Calculated properties

detailed balance with unit sticking on optB88-vdW//rev-vdW-DF2 run on CH₃F adsorbed on Al-terminated γ-TiAl(110) (remark: the same calculation in rev-vdW-DF2 missed its lab check on binding energies) finished: log10 of the rate constant for desorption in s⁻¹ at 200 °C = 11.8, log10 of the rate constant for desorption in s⁻¹ at 300 °C = 12.2, log10 of the rate constant for desorption in s⁻¹ at 400 °C = 12.4
PBE0-D3(BJ)//ωB97X-D3(BJ) run on gaseous ZrI2, name: zirconium diiodide (remark: the singlet is spin-contaminated, so the true gap is probably about twice this) finished: ΔE(triplet → singlet) excluding zero-point energy = 0.17 eV
B2GP-PLYP-D3(BJ)//ωB97X-D3(BJ) run on gaseous TaI, name: tantalum monoiodide (remark: not checked against measurements; includes a large, rough spin-orbit shift; probably a little low, as the bonds to iodine come out too short) finished: VDE of the anion = 1.86 eV
r2SCAN+rVV10 run on otherwise H-terminated Si(001)-(2×1), reaction SnH4(g) → SnH3* + H* (dissociative adsorption; SnH3 goes to the Ge atom and H to the Si atom) at the two atoms of one dimer (bare Si and bare Ge), lateral cell area of 2.36 nm² finished: ZPE contribution to the surface reaction barrier Ea, referenced to the adsorbed reactant = -0.01 eV, zero-point correction to ETS, with the separated reactants as the zero of energy = 0.04 eV, ZPE correction to the adsorption energy of the unreacted adsorbed state = 0.05 eV, change in the product's energy relative to the separated reactants on including ZPE = 0.07 eV
B2GP-PLYP-D3(BJ)//ωB97X-D3(BJ) run on gas-phase ion-pair formation e⁻ + AlMe2 → AlMe⁺ + CH3⁻ + e⁻ (remark: not checked against measurements) finished: thermodynamic threshold (T = 0 K) = 9.58 eV
PBE0-D3(BJ)/SMD//B3LYP-D4 run on aqueous oxidation of the Si-Sb bond of SiH2(OH)-SbH2 (a cluster model of antimony-doped silicon) by H2O2, microsolvated by 3 additional H2O, c(etchant) = 1 mol/L, oxidation in multiple steps (remark: this method missed its lab check) finished: Gibbs free energy of the reactant complex relative to the separated reactants at 25 °C = 18.8 kJ/mol, relative Gibbs energy of intermediate 1 (adduct, 25 °C, separated reactants = 0) = 69.4 kJ/mol, Gibbs energy at 25 °C of the second transition state, where the silicon–antimony bond breaks, referenced to infinitely separated reactants = 79.5 kJ/mol, free energy of intermediate 2, with the bond cleaved and a new group on the centre, relative to the isolated reactants at 25 °C = 63.1 kJ/mol, Gibbs energy of the third transition state relative to the separated reactants (Sb-O forms, O-O breaks and H transfer, 25 °C) = 77.5 kJ/mol, G_rel of the product complex (25 °C, reference: infinitely separated reactants) = -390.6 kJ/mol
LAK + Landauer transport run on MoSi₂ (C11b) (211) twin boundary (remark: the same calculation in r2SCAN missed its lab check on pure metals' clean boundaries; sensitive to the cell, as the crystal has few channels) finished: RA product = 9.02 fΩ m², mean probability of electron backscattering at the interface = 49.1 %, areal Landauer conductance = 0.05441 ×10¹⁵ S/m²
binary-encounter-Bethe (BEB) theory on Hartree-Fock orbitals with an ωB97M-V threshold run on gaseous RuF2(OH), name: difluoro(hydroxo)ruthenium (remark: not checked against measurements; Hartree-Fock's electronic state may differ from DFT's) finished: electron-impact total ionization cross section (TICS) at 100 eV = 7.93 Å², electron-impact total ionization cross section (TICS) at 200 eV = 7.16 Å², electron-impact total ionization cross section (TICS) at 500 eV = 4.68 Å², electron-impact total ionization cross section (TICS) at 1000 eV = 2.97 Å²
r2SCAN on r2SCAN+rVV10 geometries run on adsorbate-free Ru(0001), C atom (in C6H13S; bonded to 2 H and 2 C; one of 4 alike) of reacted HexSH (split into C6H13S (on Ru) and H (on Ru)), surface coverage 0.99 nm⁻² (remark: other products may be lower) finished: ground-state QTAIM charge of C = 0.06 e, final-state partial charge on C from Bader analysis, including the charge of the core hole = -1.07 e, core-hole-induced increase in the adsorbate's Bader electron count (overestimates CT) = 0.41, initial-state C 1s CLS range over like atoms (max − min) = 0.48 eV
HSE06-D3//r2SCAN+rVV10 run on AlMe2Cl adsorbed on hydroxylated α-Al2O3(1-102), with 4.1 terminal OH and 4.1 bridging OH per nm², coverage 0.82 per nm², intact (remark: not checked against measurements) finished: Ead with ½ E([AlMe2Cl]2) as the gas-phase reference = -1.82 eV
r2SCAN+rVV10 run on gadolinium-doped tetragonal HfO₂ (space group P42/nmc) with Gd on 6.25% of its cation sites and compensating vacancies on 1.56% of its O sites, in-plane cell vectors of the polar phase's (111) plane scaled by -1% biaxial strain, own orientation of lowest energy, one special quasi-random Hf₃₀Gd₂O₆₃ cell (remark: the tetragonal cell is distorted, and is tetragonal only on average) finished: Born effective charge Z* of Gd (average) = 4.05 e, Born effective charge Z* of Hf (average) = 5.20 e, Born effective charge Z* of O (average) = -2.61 e
ωB97M-V/SMD//B3LYP-D4 with 12 explicit outer waters run on [Pb(OH)₂(H₂O)₂] in water, seesaw, S = 0 finished: ⟨Σq_IAO⟩ of the outer waters = -0.20 e
r2SCAN+rVV10 run on perovskite-type SrTiO₃ in which tin replaces 6 of the titanium atoms in 8 formula units, one SQS realization, zero-stress geometry, s.g. P21 (remark: not checked against measurements) finished: effective CN of Sn atoms = 6, maximum tin offset with respect to its site in the ideal structure = 0.02 Å, average Ti–ligand bond length = 1.954 Å, shortest bond distance involving titanium = 1.861 Å, effective CN of Ti atoms = 5.6, maximum titanium offset with respect to its site in the ideal structure = 0.11 Å
PBE0-D3(BJ)//ωB97X-D3(BJ) run on electron-impact cracking of Zn(SiCl₃)Cl gas to ZnCl⁺ + SiCl₃ + 2e⁻ (remark: not checked against measurements) finished: thermodynamic threshold (T = 0 K) = 11.92 eV
transition-state theory on rev-vdW-DF2//r2SCAN+rVV10 run on hydroxylated monoclinic ZrO₂(1̄11) with 4.5 bridging OH/nm², reaction O-H* + AlMe2Cl → O-AlMeCl* + CH4 (first ligand exchange), lateral cell area of 1.33 nm² (remark: r2SCAN+rVV10 missed its lab check on barriers; a lower path may exist) finished: common logarithm of the rate constant in s⁻¹ for the adsorbed reactant to cross the barrier at 100 °C = 6.5, common logarithm of the rate constant in s⁻¹ for the adsorbed reactant to cross the barrier at 200 °C = 7.9, common logarithm of the rate constant in s⁻¹ for the adsorbed reactant to cross the barrier at 300 °C = 8.9, common logarithm of the rate constant in s⁻¹ for the adsorbed reactant to cross the barrier at 400 °C = 9.5
LAK on r2SCAN geometries run on heavily doped InAs (F-43m) with 3.12% substitution of In by Si ([Si] = 5.6×10²⁰ cm⁻³), periodic dopant array, charge state q = 0, cell fixed to the undoped r2SCAN+rVV10 lattice, no SOC (remark: not checked against measurements) finished: band velocity renormalization v/v_undoped at the Fermi surface (corrected for Brillouin-zone folding) = 0.96, retained spectral weight (unfolded band, Fermi surface) = 75 %, Si contribution to the band at the Fermi level = 3.1 %, band weight on replaced host atom (undoped, at FS) = 1.9 %
r2SCAN+rVV10 run on wurtzite Al0.67Sc0.33N with La on 16.7% of the cation sites, stress-free, one quasi-random Al24Sc16La8N48 cell finished: theoretical density = 4.179 g/cc, effective frequency of polar phonons polarised perpendicular to c = 466 cm^-1, effective IR-active phonon frequency for E ∥ c = 408 cm^-1
HISS run on V_O + SH complex near the a-Al₂O₃/a-InGaZnO₄ interface, at a depth of 0.6 Å in amorphous Al₂O₃ from interface 1 (remark: one site in one model; a lower structure may be missing; the passivant doesn't stay bonded at the defect; includes a wider rearrangement of the stack; not checked against measurements) finished: E_bind relative to a free SH radical (Fermi energy at the CBM of amorphous InGaZnO₄, positive for exothermic binding) = 1.40 eV
LDA run on Hf₀.₅Zr₀.₅O₂:(Ga,V) in the polar Pca2₁ phase, on 9.38% and 9.38% of cation sites respectively, unstressed, disorder represented by a single Hf₁₃Zr₁₃Ga₃V₃O₆₄ quasirandom cell (remark: not checked against measurements) finished: calculated energy gap (counting any defect levels) = 1.74 eV
HSE06+rVV10 on r2SCAN+rVV10 geometries run on one Cr atom on free-standing monolayer h-BN with a single N vacancy (remark: the same calculation in r2SCAN+rVV10 missed its lab check) finished: E_bind at the most favourable binding site, free-atom reference, positive when bound = 1.62 eV, energy at the top of the pass-through barrier, relative to the atom far from the sheet = 1.09 eV, lowest-energy-site energy with respect to an adatom on the pristine monolayer = -1.43 eV, transition-state energy for passing through the sheet, relative to an adatom on the pristine sheet = 1.28 eV
r²SCAN run on am-InGaZnO₄, O atom (neighbours Ga at 1.85 Å (which has 4 O), Zn at 1.97 Å (4 O), Ga at 2.09 Å (5 O), Zn at 2.11 Å (6 O); 2.4 Å from the defect) at interstitial H (charge 0; as H on metal; nearest metals Zn at 1.7 Å, Ga at 2.2 Å, Zn at 2.8 Å, Ga at 2.8 Å and Ga at 3.0 Å) (remark: a learned potential made the glass; this form is never the stable one in HSE06) finished: isotropic ¹⁷O hyperfine constant a_iso = -26.3 MHz, smallest-magnitude ¹⁷O A-tensor principal component = -15.3 MHz, ¹⁷O HFC tensor principal value of intermediate magnitude = -15.5 MHz, ¹⁷O hyperfine tensor eigenvalue of greatest magnitude = -48.2 MHz
scalar-relativistic ωB97M-V run on helium–lutetium neutral-atom pair in isolation, head-on impact, CM-frame energies, lowest electronic state obtained (remark: not checked against measurements) finished: minimum internuclear distance at a collision energy of 1 eV = 1.816 Å, minimum internuclear distance at a collision energy of 3 eV = 1.508 Å, minimum internuclear distance at a collision energy of 10 eV = 1.208 Å, minimum internuclear distance at a collision energy of 30 eV = 0.934 Å, minimum internuclear distance at a collision energy of 100 eV = 0.660 Å, minimum internuclear distance at a collision energy of 300 eV = 0.4656 Å
HSE06 ΔSCF on r2SCAN+rVV10 geometries run on CH₃-terminated amorphous SiO₂ (4.1 Si-CH₃ nm⁻²), Hf atom (in a molecule with no bond to the surface; bonded to 4 N) of intact adsorbed Hf(NEtMe)4, surface coverage 0.69 nm⁻² (remark: its lab check passed, but had no case like this; one small patch, and a learned potential made the glass; its calibration, in a metal, may not carry over; less sure for a transition metal in a compound) finished: Hf 4f7/2 binding energy (referenced to the vacuum level of the adsorbate-free surface, calibrated to one measured line) = 19.49 eV
scalar-relativistic Hartree-Fock run on an isolated pair of neutral Ta and Pt atoms, lowest electronic state found, relative to the separate atoms (remark: not checked against measurements) finished: interaction potential at an internuclear distance of 1 Å = 291.7 eV
r²SCAN run on monoclinic Ga₂O₃, C_O–Hᵢ center, charge -1, at a 3-fold site of O, Cs symmetry, local vibrational mode: the highest of 4, mainly a stretch of C-H finished: wave number within the harmonic approximation = 3176 cm^-1, harmonic LVM frequency ω after D-for-H substitution at the defect = 2326 cm^-1, harmonic vibrational wavenumber after ¹²C → ¹³C isotopic substitution of the defect's C = 3167 cm^-1
RPBE run on B2 RhMg (remark: not checked against measurements) finished: areal ballistic conductance for transport normal to the (001) plane = 0.917 ×10¹⁵ S/m², areal ballistic conductance for transport normal to the (110) plane = 0.925 ×10¹⁵ S/m², areal ballistic conductance for transport normal to the (111) plane = 0.956 ×10¹⁵ S/m², ⟨G/A⟩ in the ballistic limit, averaged over all plane normals = 0.929 ×10¹⁵ S/m²
optB88-vdW//rev-vdW-DF2 run on reaction NbI₅* + Si* → NbI₄* + SiI* on Si-terminated NbSi₂(101̄2) (remark: the same calculation in rev-vdW-DF2 missed its lab check; only an estimate, as no saddle converged) finished: activation barrier from reactants adsorbed at infinite separation = 0.60 eV
HSE06 run on B-Nb₂O₅, Znᵢ center (remark: a lower state may be missing; the host's gap is unsure; this method missed its lab check) finished: (2+/+) defect level above the top of the valence band = 3.81 eV, (2+/+) defect level below the bottom of the conduction band = 0.36 eV
r2SCAN+rVV10 run on polar orthorhombic (Pca21) ZrO2 with S on 6.25% of the anion sites, no external stress, supercell composition Zr₃₂O₆₀S₄ finished: cell volume per cation = 34.93 Å³, average anion off-centering along the polar direction, relative to the fluorite sites = 0.366 Å
r2SCAN + a Boltzmann size-effect model run on Ti3B4 (Immm), (110) top surface, current in that plane and perpendicular to [1-10], single crystal with fully diffuse surfaces (remark: not checked against measurements; its bulk resistivity comes from a calculation that missed its lab check) finished: 295 K resistivity of a square nanowire, 5 nm × 5 nm cross-section = 67.0 μΩ·cm, 295 K resistivity of a square nanowire, 10 nm × 10 nm cross-section = 43.5 μΩ·cm, 295 K resistivity of a square nanowire, 20 nm × 20 nm cross-section = 31.2 μΩ·cm
r2SCAN-D4//PBE0-D3(BJ) run on the gas-phase reaction TeH(NHMe) → Te + MeNH2 (remark: not checked against measurements; the products need a change of spin) finished: one-step enthalpy of the transition state relative to the reactants at 298 K = 133.6 kJ/mol
r2SCAN+rVV10 run on HF adsorbed on hydroxylated MgO(111), with 13.1 bridging OH per nm², not dissociated, surface concentration 1.09E14 cm-2 (remark: at best metastable, as a reacted form is lower in r2SCAN+rVV10) finished: slab deformation energy = 0.31 eV, adsorbate deformation energy = 0.26 eV, interaction energy between the deformed adsorbate and the deformed surface = -1.45 eV, non-local dispersion part of the adsorption energy = -0.07 eV, ΔE_ZPE on adsorption = 0.06 eV, top harmonic vibrational wavenumber of the adsorbate = 2197 cm^-1